{"compound": "trigonal LiTl₂GaF₆", "space_group": "P3̄m1", "system": "neutral Va_Tl, 30-atom cell, from the pure elements", "method": "AM05", "remark": "doubtful: it includes the strain energy of another functional's geometry", "formation energy E_f [eV]": 3.39}
{"compound": "hexagonal Zr₅BSn₃", "space_group": "P6₃/mcm", "system": "neutral Va_Sn, 36-atom cell, from the pure elements", "method": "HSE06 hybrid DFT", "remark": "doubtful: it includes the strain energy of another functional's geometry", "formation energy E_f [eV]": 3.90}